DFT results

cubic Ni$_{3}$Ge(100) on a cubic LaAlO$_{3}$(100) substrate | r²SCAN+rVV10 (remark: this method failed a lab check: work of separation) | work of separation W$_{sep}$: 2.04 J/m2
hexagonal Ba$_{4}$Ta$_{2}$O$_{9}$(0001) on a hexagonal CaIn$_{2}$P$_{2}$(0001) substrate | r²SCAN+rVV10 | work of separation W$_{sep}$: 0.620 J/m2 | minimum atom–atom distance between film and substrate: 2.13 angstrom | interfacial dipole: -2.89 eV